DFT results

[ωB97M-V//ωB97X-D3(BJ)] gas-phase dissociative electron attachment e⁻ + Zr(SiH3)(OMe)3 → Zr(SiH3)(OMe)2⁻ + OCH3 (remark: not checked against measurements; a ground state's spin is unsure): thermochemical threshold energy at 0 K = 4.46 eV
[optB88-vdW//rev-vdW-DF2] reaction SiN(C(CH3)(NCH3))(CH3)* → Me-amd* + Si* on Si-terminated MnP-type RhSi(011) (axes b < a < c), Me-amd: N,N'-dimethylacetamidinate (remark: not checked against measurements): reaction energy (each species adsorbed separately) = 0.09 eV
[optB88-vdW//rev-vdW-DF2] the reaction Al(dmap)I* → Al(dmap)* + I* on Al-terminated θ-CuAl2(001), dmap: 1-dimethylamino-2-propoxide (remark: this method puts whole depositions too far uphill): reaction energy (each species adsorbed separately) = 0.41 eV
[ωB97X-D3(BJ)] gaseous InOI⁺, doublet, rearranged, cation of: iodooxoindium: Hirshfeld charge on the In atom = 0.73 e, Hirshfeld charge on the O atom = -0.30 e, Hirshfeld charge on the I atom = 0.57 e, Hirshfeld spin population on the In atom = 0.01, Hirshfeld spin population on the O atom = 0.39, Hirshfeld spin population on the I atom = 0.60
[LAK on r²SCAN geometries] a-InGaO (In:Ga = 3:1), In atom (bonded to 6 O; 3.89 Å from the defect) at an O vacancy holding one H (charge -1; as H on metal; the missing O was bonded to 2 In and 2 Ga; nearest metals Ga at 2.0 Å, In at 2.2 Å, In at 2.4 Å, Ga at 2.5 Å and Ga at 3.3 Å) (remark: such values missed their lab check, which had only other elements; a learned potential made the glass; it may ionize in a larger cell; metals trap two of the electrons, and in HSE06 such forms are almost never as stable as charge +1; includes a lasting rearrangement of the glass): quadrupole coupling C_Q of ¹¹⁵In = 128 MHz
[r²SCAN] amorphous oxide with a metal composition of In:Ga:Zn = 1:2:1, In atom (bonded to 6 O; 3.02 Å from the defect) at an O vacancy holding two H (charge +2; as one H on metal and a hydroxyl; the missing O was bonded to 1 Ga and 3 Zn; nearest metals Zn at 1.8 Å, Zn at 1.9 Å, Zn at 2.1 Å, Ga at 2.4 Å and In at 3.4 Å) (remark: such values missed their lab check, which had only other elements; a learned potential made the glass): quadrupole coupling C_Q of ¹¹⁵In = 256 MHz, field-gradient asymmetry η = 0.32
[LDA] polar Pca2₁ Hf0.5Zr0.5O2 containing Y on 6.25% of cation sites together with compensating O-site vacancies on 1.56% of O sites, (111) film with εxx = εyy = +2% in the film plane, one Hf15Zr15Y2O63 SQS supercell, homogeneous reversal, former spacer layers carrying the polarization afterwards and former polar layers acting as spacers (remark: not checked against measurements): switching barrier = 24.7 meV per formula unit, energy of the reversed state relative to the start, with the dopants left in place = 11.7 meV per formula unit, spontaneous polarization (half the charge switched along c) = 45.5 μC/cm²
[ωB97M-V//ωB97X-D3(BJ)] the gas-phase dissociation HCS → CS + H (remark: not checked against measurements): bond dissociation energy at 0 K = 2.15 eV
[RPBE//rev-vdW-DF2] *CH3C(C)CH → *CH3CC + *CH on the Si-terminated (10-12) facet of TaSi2: activation barrier from the adsorbed reactant = 1.66 eV
[r²SCAN+rVV10] single Mn adatom on freestanding monolayer graphene with a divacancy edged by 4 alternating N and O dopants (remark: this method missed its lab check): binding energy (at its deepest site, against the free atom, positive if bound) = 3.13 eV, energy relative to the free atom (at the transition state for passing through) = -2.88 eV, energy relative to bulk Mn (at its deepest site) = 0.33 eV, energy relative to bulk Mn (at the transition state for passing through) = 0.57 eV, energy relative to an adatom on the pristine sheet (at its deepest site) = -2.71 eV, energy relative to an adatom on the pristine sheet (at the transition state for passing through) = -2.47 eV
[rev-vdW-DF2] atomic Al adsorbed on Mo(321) (remark: this method missed its lab check): formation energy (against Al(s)) = -1.28 eV
[ωB97X-D3(BJ)] an intermediate of the gas-phase protolysis CoCp2 + HI → CoCpI + CpH, doublet, whose only reacting bonds are the old Co-C and the new H-C: Co-C distance (bond that the reaction breaks) = 2.07 Å, Co-C Mayer bond order (bond that the reaction breaks) = 2.10, H-I distance (bond that the reaction breaks) = 2.34 Å, H-I Mayer bond order (bond that the reaction breaks) = 0.31, Co-I distance (bond that the reaction forms) = 4.16 Å, Co-I Mayer bond order (bond that the reaction forms) = 0.06
[rev-vdW-DF2] chlorinated α-Al2O3(0001), with 5.1 terminal Cl and 5.1 bridging OH per nm², band of the antisymmetric Al-O stretch of OH bonded to three Al (mixed with the skeletal bend at OH bonded to three Al; motion of the slab's own bonds; 7 modes per cell), supercell cross-section 1.4 nm² (remark: not checked against measurements): infrared intensity (per cell, field normal to the surface) = 53 km/mol
[ωB97X-D3(BJ)] the gas-phase ligand exchange TiF4 + SiH(CH3)3 → TiHF3 + SiF(CH3)3: Ti-F distance (reacting bond in the first reactant) = 1.74 Å, Ti-F Mayer bond order (reacting bond in the first reactant) = 0.98, Hirshfeld charge on the Ti in the first reactant = 0.84 e, Si-H distance (reacting bond in the second reactant) = 1.49 Å, Si-H Mayer bond order (reacting bond in the second reactant) = 0.94, Hirshfeld charge on the Si in the second reactant = 0.36 e
[rev-vdW-DF2] dissociation of adsorbed TiF into adsorbed Ti and F on Al-terminated Al3Ti(110) (remark: this method missed its lab check): activation barrier from the adsorbed reactant = 1.05 eV
[rev-vdW-DF2] gaseous Zr2(thd)2(OiPr)6 in the saturated vapor over solid Zr2(thd)2(OiPr)6, molecular crystal, space group P-1, 1 formula unit per primitive cell, an ordered model of a disordered crystal (remark: this method missed its lab check on differences between like compounds; melting and decomposition are ignored; this method overstates metal-organics' vapor pressures, on average over tenfold; a very soft mode may overstate the entropy and pressure; this functional's sublimation energies depend on the pseudopotentials): mole fraction (at the temperature where the vapor pressure is 1 Torr) = 0.089
[r²SCAN] t-KNbO3, 180° domain wall, (110) wall plane, -3% in-plane biaxial strain, polar axis out of plane (remark: not checked against measurements): wall energy = 63.1 mJ/m², change in polarization across the wall = 139.9 μC/cm²
[PBE0-D3(BJ)//ωB97X-D3(BJ)] O⁻ formation from gaseous SO2Cl by electron-induced ion-pair dissociation, leaving SOCl⁺ (remark: not checked against measurements): thermochemical threshold energy at 0 K = 11.91 eV
[r²SCAN with semicore states] amorphous oxide with a metal composition of In:Ga:Zn = 4:2:3, Zn atom (bonded to 4 O at 1.92 to 2.02 Å), defect-free, melt-quenched sample 1 (remark: such values missed their lab check; a learned potential made the glass; the sign means little, as η is near 1): quadrupole coupling C_Q of ⁶⁷Zn = 6.7 MHz
[r²SCAN] amorphous oxide with a metal composition of In:Ga:Zn = 3:1:2, O atom (bonded to 2 In and 1 Ga; 2.40 Å from the defect) at interstitial H (charge +1; as a hydroxyl; nearest metals Zn at 2.5 Å, In at 2.7 Å, Ga at 2.8 Å, Ga at 3.0 Å and In at 3.1 Å) (remark: not checked against measurements; a learned potential made the glass; the structure isn't a minimum in HSE06; without the cell's charged background, about 0.2 eV higher per unit of positive charge; with the core hole its sign may differ): initial-state O 1s binding-energy shift (relative to its element's mean in the defect-free film) = 0.02 eV, initial-state O 1s binding-energy shift (relative to the same atom without the defect) = 0.08 eV
[ωB97M-V//ωB97X-D3(BJ)] bond cleavage in gaseous MoCl2Br⁻ yielding MoCl2⁻ and a neutral Br atom (remark: not checked against measurements): dissociation energy at 0 K = 3.49 eV
[LC-ωPBE-D3(BJ)/SMD//B3LYP-D4] H3PO4-mediated Si–N bond cleavage in the Si(NHSiH3)2(OH)-NHSiH3 cluster model of SiN_x in water, 3 added explicit waters, c(etchant) = 1 mol/L, along the associative path (remark: this method missed its lab check; the vibrations don't confirm a saddle; ωB97M-V's Si-N barriers are far below those from measured etch rates): Gibbs energy barrier at 25 °C (largest rise from the reactants or any minimum reached first) = 42.0 kJ/mol, log10 of the Eyring rate per bond in s⁻¹ (25 °C, 1 mol/L of etchant) = 5.4
[r²SCAN+rVV10] bare copper(111), full inhibitor layer of pinacolborane (bound by HBpin → BC6H12O2* + ½ H2), 1.48 nm² periodic slab, molecular surface concentration 2.7 nm⁻² (remark: this method missed its lab check on layers' densities and losses): mean reaction energy per molecule = -0.52 eV, reaction energy of putting back the most weakly held molecule = -0.54 eV
[CCSD(T)//ωB97X-D3(BJ)] dissociative electron capture by gaseous TeF3 to give TeF2⁻ and atomic fluorine (remark: not checked against measurements): thermochemical threshold energy at 0 K = 1.06 eV
[harmonic transition-state theory on optB88-vdW//rev-vdW-DF2] SiHCl(a) → SiCl(a) + H(a) on the (110) face of CsCl-prototype RuSi terminated by both Ru and Si (remark: the same calculation in rev-vdW-DF2 missed its lab check on barriers): log10 of the forward rate constant in s⁻¹ (200 °C) = 9.3, log10 of the forward rate constant in s⁻¹ (300 °C) = 10.0, log10 of the forward rate constant in s⁻¹ (400 °C) = 10.5, log10 of the backward rate constant in s⁻¹ (300 °C, per site at unit coverages) = 10.3
[LAK] F_O point defect in a-Al2O3 sandwiched by W(110) contacts, 1.9 Å from the outermost electrode layer at interface 1, site with 1 Al + 3 W nearest neighbours, areal density 8.8×10¹³ cm⁻² (remark: one site in one model; unstable Bader basins): number of Bader electrons that the electrode gains from the defect = 0.37, Bader charge of the F atom = -0.88 e
[HSE06 ΔSCF on r²SCAN geometries] α-quartz germanium dioxide (P3121), interstitial H atom next to a vacancy on the Ge sublattice, charge -1, atom: O with 1 H at 1.02 Å and 1 Ge at 1.72 Å, 1.0 Å from the defect (remark: such values missed their lab check): core-level O 1s binding-energy shift (relative to the perfect crystal) = -1.44 eV
[optB88-vdW//r²SCAN+rVV10] non-crystalline Si3N4 with 4.3 surface NH2 and 4.3 surface NH per square nanometer, reaction N-H* + MoCl5 → N-MoCl4* + HCl at a full inhibitor layer of benzoic acid (bound by PhCOOH + NH2* → C7H5O2* + NH3; 4.3 per nm²), less one molecule per cell,, simulation cell cross-section 1.16 nm² (remark: not checked against measurements; its edge-sharing tetrahedra may be unusually reactive; one patch of a glass that a learned potential made; the slab has a lower form): transition-state energy (relative to the separated reactants) = 1.21 eV, activation barrier (from the adsorbed state) = 2.06 eV, shift of the transition-state energy by the inhibitor (inhibited less uninhibited surface, each at its best site) = 2.23 eV, reaction energy (from the separated reactants to the adsorbed products) = 0.70 eV, reaction energy (from the separated reactants to the separated products) = -0.08 eV
[rev-vdW-DF2] Pd3Si (Pnma): shortest Pd-Pd distance = 2.795 Å, shortest Pd-Si distance = 2.366 Å
[GGA-PBEsol] Al0.67Sc0.33N (wurtzite), O content 12.5% of anion sites, compensating cation vacancies 4.17% of cation sites, zero stress, one Al30Sc16N42O6 special quasirandom structure (SQS), single-domain (remark: not checked against measurements): piezoelectric constant e33 = 2.58 C/m², piezoelectric constant e31 = -0.64 C/m², piezoelectric constant e15 = -0.22 C/m², piezoelectric constant e31,f of a clamped film = -2.43 C/m²
[HSE] Al2O3 on gallium-terminated (001) GaSb, Al atom (bonded to 6 O at 1.89 to 2.09 Å; 2.3 Å into the amorphous Al2O3 from the interface) in a stack (remark: one small model of the interface): intrinsic-atomic-orbital (IAO) charge of Al (ground state) = 1.29 e
[HSE] wurtzite AlN (P63mc), vacancy of Al next to a vacancy of N, charge +1, spin 1/2, about C1 symmetry, nucleus: N with 3 Al at 1.79 to 1.82 Å, 3.4 Å from the atom with the most spin: principal ¹⁴N hyperfine value (smallest in size) = 1.76 MHz, principal ¹⁴N hyperfine value (middle in size) = 1.82 MHz, principal ¹⁴N hyperfine value (largest in size) = 9.46 MHz, core-polarization part of the isotropic ¹⁴N hyperfine coupling = -2.47 MHz